Relaxed structures from a DFT study of CH2C(CH2)NCHCHN adsorbed on Al-terminated NiAl(100)

They can include metastable forms and reference structures, such as a clean host or a free molecule. Learned potentials proposed many of the starting structures, and made any amorphous part.

A slab (Al48C5H6N2Ni36), relaxed in rev-vdW-DF2 with the first 48 atoms held:
97
Lattice="10.3862 0 0 -3.9947 9.5872 0 0 0 25" pbc="T T F"
Al 1.997 0.4 6
Al 5.992 1.198 6
Al -0.399 1.997 6
Al 3.595 2.796 6
Al 7.59 3.595 6
Al 1.198 4.394 6
Al 5.193 5.193 6
Al -1.198 5.992 6
Al 2.796 6.791 6
Al 6.791 7.59 6
Al 0.399 8.389 6
Al 4.394 9.188 6
Ni 0 0 7.44
Ni 3.995 0.799 7.44
Ni 7.989 1.598 7.44
Ni 1.598 2.397 7.44
Ni 5.593 3.196 7.44
Ni -0.799 3.995 7.44
Ni 3.196 4.794 7.44
Ni 7.19 5.593 7.44
Ni 0.799 6.392 7.44
Ni 4.794 7.19 7.44
Ni -1.598 7.989 7.44
Ni 2.397 8.788 7.44
Al 1.997 0.4 8.881
Al 5.992 1.198 8.881
Al -0.399 1.997 8.881
Al 3.595 2.796 8.881
Al 7.59 3.595 8.881
Al 1.198 4.394 8.881
Al 5.193 5.193 8.881
Al -1.198 5.992 8.881
Al 2.796 6.791 8.881
Al 6.791 7.59 8.881
Al 0.399 8.389 8.881
Al 4.394 9.188 8.881
Ni 0 0 10.321
Ni 3.995 0.799 10.321
Ni 7.989 1.598 10.321
Ni 1.598 2.397 10.321
Ni 5.593 3.196 10.321
Ni -0.799 3.995 10.321
Ni 3.196 4.794 10.321
Ni 7.19 5.593 10.321
Ni 0.799 6.392 10.321
Ni 4.794 7.19 10.321
Ni -1.598 7.989 10.321
Ni 2.397 8.788 10.321
Al -0.418 1.992 11.741
Al 1.196 4.414 11.741
Al 1.996 0.379 11.762
Al 6.007 1.204 11.76
Al 3.614 2.805 11.762
Al 7.538 3.598 11.774
Al 5.185 5.178 11.802
Al -1.22 6.039 11.774
Al 2.8 6.745 11.764
Al 6.801 7.603 11.802
Al 0.4 8.373 11.76
Al 4.438 9.202 11.764
Ni 1.575 2.412 13.065
Ni -0.864 4.038 13.122
Ni 2.469 8.74 13.115
Ni 3.995 0.798 13.152
Ni 4.776 7.202 13.2
Ni 8.009 1.622 13.272
Ni 7.189 5.594 13.328
Ni 0.784 6.364 13.272
Ni 0.076 0.069 13.364
Ni 5.53 3.144 13.372
Ni 3.161 4.696 13.364
Ni -1.574 8.066 13.371
Al 6.002 1.09 14.578
Al -0.368 2.096 14.573
Al 7.549 3.572 14.645
Al 1.119 4.327 14.574
Al 5.164 5.226 14.627
Al -1.193 6.039 14.646
Al 2.788 6.779 14.604
Al 6.749 7.604 14.627
Al 0.503 8.421 14.578
Al 4.402 9.2 14.604
Al 2.065 0.47 14.707
Al 3.556 2.706 14.707
N 2.584 1.739 15.986
N 0.137 3.371 16.151
C -1.014 4.137 16.607
C 8.128 3.468 16.723
C -0.876 5.543 16.724
H 8.173 2.388 16.895
H 0.138 5.918 16.898
C 1.997 2.129 17.18
C 0.878 2.876 17.291
H 7.352 3.986 17.295
H -1.654 6.059 17.296
H 2.47 1.813 18.123
H 0.482 3.139 18.273

A slab (Al48C5H6N2Ni36), relaxed in rev-vdW-DF2 with the first 48 atoms held:
97
Lattice="10.3862 0 0 -3.9947 9.5872 0 0 0 25" pbc="T T F"
Al 1.997 0.4 6
Al 5.992 1.198 6
Al -0.399 1.997 6
Al 3.595 2.796 6
Al 7.59 3.595 6
Al 1.198 4.394 6
Al 5.193 5.193 6
Al -1.198 5.992 6
Al 2.796 6.791 6
Al 6.791 7.59 6
Al 0.399 8.389 6
Al 4.394 9.188 6
Ni 0 0 7.44
Ni 3.995 0.799 7.44
Ni 7.989 1.598 7.44
Ni 1.598 2.397 7.44
Ni 5.593 3.196 7.44
Ni -0.799 3.995 7.44
Ni 3.196 4.794 7.44
Ni 7.19 5.593 7.44
Ni 0.799 6.392 7.44
Ni 4.794 7.19 7.44
Ni -1.598 7.989 7.44
Ni 2.397 8.788 7.44
Al 1.997 0.4 8.881
Al 5.992 1.198 8.881
Al -0.399 1.997 8.881
Al 3.595 2.796 8.881
Al 7.59 3.595 8.881
Al 1.198 4.394 8.881
Al 5.193 5.193 8.881
Al -1.198 5.992 8.881
Al 2.796 6.791 8.881
Al 6.791 7.59 8.881
Al 0.399 8.389 8.881
Al 4.394 9.188 8.881
Ni 0 0 10.321
Ni 3.995 0.799 10.321
Ni 7.989 1.598 10.321
Ni 1.598 2.397 10.321
Ni 5.593 3.196 10.321
Ni -0.799 3.995 10.321
Ni 3.196 4.794 10.321
Ni 7.19 5.593 10.321
Ni 0.799 6.392 10.321
Ni 4.794 7.19 10.321
Ni -1.598 7.989 10.321
Ni 2.397 8.788 10.321
Al 6.012 1.19 11.735
Al 3.597 2.78 11.732
Al 1.182 4.422 11.743
Al 2.786 6.748 11.747
Al 1.98 0.373 11.789
Al -0.412 1.997 11.759
Al 7.581 3.611 11.767
Al 5.211 5.193 11.769
Al -1.221 6.038 11.805
Al 6.815 7.618 11.81
Al 0.378 8.355 11.765
Al 4.439 9.212 11.759
Ni 3.991 0.751 13.127
Ni 1.56 2.44 13.122
Ni 4.771 7.212 13.147
Ni 2.447 8.729 13.09
Ni 5.587 3.149 13.233
Ni -0.829 4.039 13.205
Ni 3.203 4.702 13.23
Ni 8.02 1.632 13.26
Ni 7.21 5.616 13.33
Ni 0.749 6.394 13.312
Ni 0.067 0.101 13.421
Ni -1.593 8.045 13.484
Al 6.007 1.081 14.518
Al 3.685 2.69 14.563
Al 7.479 3.57 14.626
Al 1.254 4.417 14.575
Al 5.143 5.224 14.578
Al 2.818 6.785 14.566
Al 6.708 7.604 14.635
Al 0.498 8.428 14.619
Al 4.374 9.188 14.581
Al 2.055 0.544 14.742
Al -0.42 2.106 14.682
Al -1.2 5.975 14.778
N 2.696 1.824 16.003
N -0.245 3.068 16.456
C 2.291 2.932 16.626
C 1.057 3.639 16.635
C 7.768 3.36 16.66
C -1.282 3.902 16.743
C -1.155 5.355 16.82
H 7.697 2.294 16.904
H 3.086 3.556 17.083
H 7.015 3.956 17.187
H -0.225 5.775 17.212
H 1.086 4.473 17.343
H -2.019 5.825 17.306

A slab (Al48C5H6N2Ni36), relaxed in rev-vdW-DF2 with the first 48 atoms held:
97
Lattice="10.3862 0 0 -3.9947 9.5872 0 0 0 25" pbc="T T F"
Al 1.997 0.4 6
Al 5.992 1.198 6
Al -0.399 1.997 6
Al 3.595 2.796 6
Al 7.59 3.595 6
Al 1.198 4.394 6
Al 5.193 5.193 6
Al -1.198 5.992 6
Al 2.796 6.791 6
Al 6.791 7.59 6
Al 0.399 8.389 6
Al 4.394 9.188 6
Ni 0 0 7.44
Ni 3.995 0.799 7.44
Ni 7.989 1.598 7.44
Ni 1.598 2.397 7.44
Ni 5.593 3.196 7.44
Ni -0.799 3.995 7.44
Ni 3.196 4.794 7.44
Ni 7.19 5.593 7.44
Ni 0.799 6.392 7.44
Ni 4.794 7.19 7.44
Ni -1.598 7.989 7.44
Ni 2.397 8.788 7.44
Al 1.997 0.4 8.881
Al 5.992 1.198 8.881
Al -0.399 1.997 8.881
Al 3.595 2.796 8.881
Al 7.59 3.595 8.881
Al 1.198 4.394 8.881
Al 5.193 5.193 8.881
Al -1.198 5.992 8.881
Al 2.796 6.791 8.881
Al 6.791 7.59 8.881
Al 0.399 8.389 8.881
Al 4.394 9.188 8.881
Ni 0 0 10.321
Ni 3.995 0.799 10.321
Ni 7.989 1.598 10.321
Ni 1.598 2.397 10.321
Ni 5.593 3.196 10.321
Ni -0.799 3.995 10.321
Ni 3.196 4.794 10.321
Ni 7.19 5.593 10.321
Ni 0.799 6.392 10.321
Ni 4.794 7.19 10.321
Ni -1.598 7.989 10.321
Ni 2.397 8.788 10.321
Al 1.978 0.411 11.719
Al 0.389 8.367 11.729
Al 5.979 1.201 11.761
Al -0.404 2.028 11.771
Al 3.624 2.787 11.764
Al 7.622 3.616 11.787
Al 1.199 4.418 11.78
Al 5.22 5.209 11.784
Al -1.194 5.975 11.777
Al 2.812 6.775 11.774
Al 6.766 7.575 11.754
Al 4.367 9.168 11.775
Ni -1.645 7.973 13.124
Ni 3.946 0.688 13.211
Ni 7.971 1.591 13.194
Ni 1.618 2.471 13.165
Ni 0.774 6.412 13.197
Ni 2.325 8.747 13.231
Ni 6.352 9.57 13.19
Ni 5.652 3.266 13.263
Ni 3.286 4.757 13.262
Ni 7.258 5.624 13.295
Ni 4.815 7.172 13.337
Ni -0.78 4.141 13.459
Al 1.936 0.47 14.467
Al 5.951 1.188 14.539
Al -0.368 1.985 14.545
Al 3.634 2.718 14.569
Al 2.774 6.763 14.578
Al 0.399 8.379 14.622
Al 4.333 9.218 14.62
Al 7.617 3.481 14.662
Al 1.289 4.427 14.652
Al 5.209 5.2 14.729
Al 6.796 7.679 14.662
Al -1.153 5.996 15.029
N -0.572 7.61 16.012
N 7.908 5.923 16.571
C -1.619 8.105 16.645
C 7.484 3.598 16.706
C -2.819 7.31 16.715
C 7.002 4.966 16.798
C 5.572 5.221 16.811
H -1.633 9.134 17.046
H 6.789 2.852 17.107
H 8.496 3.466 17.106
H 5.253 6.213 17.149
H 4.979 4.429 17.281
H 6.825 7.573 17.478

A slab (Al48C5H6N2Ni36), relaxed in rev-vdW-DF2 with the first 48 atoms held:
97
Lattice="10.3862 0 0 -3.9947 9.5872 0 0 0 25" pbc="T T F"
Al 1.997 0.4 6
Al 5.992 1.198 6
Al -0.399 1.997 6
Al 3.595 2.796 6
Al 7.59 3.595 6
Al 1.198 4.394 6
Al 5.193 5.193 6
Al -1.198 5.992 6
Al 2.796 6.791 6
Al 6.791 7.59 6
Al 0.399 8.389 6
Al 4.394 9.188 6
Ni 0 0 7.44
Ni 3.995 0.799 7.44
Ni 7.989 1.598 7.44
Ni 1.598 2.397 7.44
Ni 5.593 3.196 7.44
Ni -0.799 3.995 7.44
Ni 3.196 4.794 7.44
Ni 7.19 5.593 7.44
Ni 0.799 6.392 7.44
Ni 4.794 7.19 7.44
Ni -1.598 7.989 7.44
Ni 2.397 8.788 7.44
Al 1.997 0.4 8.881
Al 5.992 1.198 8.881
Al -0.399 1.997 8.881
Al 3.595 2.796 8.881
Al 7.59 3.595 8.881
Al 1.198 4.394 8.881
Al 5.193 5.193 8.881
Al -1.198 5.992 8.881
Al 2.796 6.791 8.881
Al 6.791 7.59 8.881
Al 0.399 8.389 8.881
Al 4.394 9.188 8.881
Ni 0 0 10.321
Ni 3.995 0.799 10.321
Ni 7.989 1.598 10.321
Ni 1.598 2.397 10.321
Ni 5.593 3.196 10.321
Ni -0.799 3.995 10.321
Ni 3.196 4.794 10.321
Ni 7.19 5.593 10.321
Ni 0.799 6.392 10.321
Ni 4.794 7.19 10.321
Ni -1.598 7.989 10.321
Ni 2.397 8.788 10.321
Al 5.986 1.188 11.737
Al 5.186 5.157 11.748
Al 4.415 9.19 11.734
Al 1.978 0.394 11.772
Al -0.419 2.016 11.771
Al 3.577 2.801 11.753
Al 7.601 3.603 11.768
Al 1.185 4.424 11.791
Al -1.175 6.024 11.803
Al 2.791 6.753 11.76
Al 6.844 7.628 11.76
Al 0.38 8.353 11.777
Ni 3.961 0.783 13.125
Ni 7.177 5.643 13.147
Ni 4.86 7.155 13.087
Ni 2.405 8.759 13.105
Ni 7.947 1.568 13.245
Ni 1.557 2.432 13.209
Ni 5.577 3.126 13.226
Ni -0.008 0.052 13.274
Ni -0.778 4.03 13.316
Ni 3.174 4.746 13.305
Ni 0.839 6.386 13.408
Ni -1.515 8.113 13.476
Al 4.375 9.092 14.532
Al 6.031 1.148 14.602
Al -0.543 2.006 14.635
Al 3.654 2.756 14.607
Al 7.529 3.656 14.562
Al 5.217 5.196 14.568
Al -1.253 6.011 14.624
Al 2.925 6.803 14.583
Al 6.766 7.604 14.585
Al 1.896 0.513 14.715
Al 0.566 8.424 14.684
Al 1.22 4.38 14.765
N 5.168 0.18 16.017
N 2.027 1.526 16.471
C 3.438 1.92 16.509
C 4.139 0.611 16.689
C -0.308 1.96 16.677
C 1.066 2.419 16.762
C 1.321 3.85 16.823
H 9.941 0.923 17.007
H -1.03 2.638 17.145
H 2.32 4.16 17.148
H 3.676 2.652 17.302
H -0.436 9.469 17.289
H 0.542 4.413 17.353

A slab (Al48C5H6N2Ni36), relaxed in rev-vdW-DF2 with the first 48 atoms held:
97
Lattice="10.3862 0 0 -3.9947 9.5872 0 0 0 25" pbc="T T F"
Al 1.997 0.4 6
Al 5.992 1.198 6
Al -0.399 1.997 6
Al 3.595 2.796 6
Al 7.59 3.595 6
Al 1.198 4.394 6
Al 5.193 5.193 6
Al -1.198 5.992 6
Al 2.796 6.791 6
Al 6.791 7.59 6
Al 0.399 8.389 6
Al 4.394 9.188 6
Ni 0 0 7.44
Ni 3.995 0.799 7.44
Ni 7.989 1.598 7.44
Ni 1.598 2.397 7.44
Ni 5.593 3.196 7.44
Ni -0.799 3.995 7.44
Ni 3.196 4.794 7.44
Ni 7.19 5.593 7.44
Ni 0.799 6.392 7.44
Ni 4.794 7.19 7.44
Ni -1.598 7.989 7.44
Ni 2.397 8.788 7.44
Al 1.997 0.4 8.881
Al 5.992 1.198 8.881
Al -0.399 1.997 8.881
Al 3.595 2.796 8.881
Al 7.59 3.595 8.881
Al 1.198 4.394 8.881
Al 5.193 5.193 8.881
Al -1.198 5.992 8.881
Al 2.796 6.791 8.881
Al 6.791 7.59 8.881
Al 0.399 8.389 8.881
Al 4.394 9.188 8.881
Ni 0 0 10.321
Ni 3.995 0.799 10.321
Ni 7.989 1.598 10.321
Ni 1.598 2.397 10.321
Ni 5.593 3.196 10.321
Ni -0.799 3.995 10.321
Ni 3.196 4.794 10.321
Ni 7.19 5.593 10.321
Ni 0.799 6.392 10.321
Ni 4.794 7.19 10.321
Ni -1.598 7.989 10.321
Ni 2.397 8.788 10.321
Al 2.798 6.785 11.745
Al 4.391 9.155 11.745
Al 2 0.418 11.78
Al 5.975 1.192 11.778
Al -0.371 2.01 11.754
Al 3.572 2.78 11.78
Al 7.57 3.584 11.758
Al 1.202 4.405 11.775
Al 5.217 5.181 11.764
Al -1.2 6.015 11.768
Al 6.802 7.579 11.772
Al 0.392 8.419 11.767
Ni 10.361 0.01 13.141
Ni -0.813 4.006 13.141
Ni 8.012 1.526 13.153
Ni 3.231 4.774 13.165
Ni 0.82 6.428 13.183
Ni 3.974 0.825 13.281
Ni 5.53 3.181 13.312
Ni 7.246 5.582 13.301
Ni 4.755 7.131 13.253
Ni -1.576 8.004 13.323
Ni 2.431 8.755 13.276
Ni 1.562 2.591 13.443
Al 7.61 3.505 14.544
Al 1.927 0.44 14.572
Al 6.032 1.179 14.603
Al -0.446 1.995 14.587
Al 5.276 5.203 14.628
Al 2.795 6.74 14.621
Al 6.771 7.649 14.575
Al 0.427 8.429 14.597
Al 4.438 9.161 14.618
Al 3.583 2.789 14.718
Al -1.234 5.971 14.676
Al 1.115 4.569 14.842
N -0.206 5.282 16.052
N 2.488 5.533 16.194
C 3.587 4.732 16.663
C 4.868 5.326 16.733
C 3.373 3.327 16.792
H 4.893 6.409 16.893
H 2.342 3.027 17.01
C 0.327 5.964 17.111
H 5.646 4.766 17.261
C 1.679 6.08 17.257
H 4.123 2.777 17.372
H -0.334 6.444 17.844
H 2.174 6.571 18.096
